{"formula": "Al4Ga2PAs2Sb3", "sg": "No. 6", "xc": "PBE", "calculated band gap [eV]": 0.4}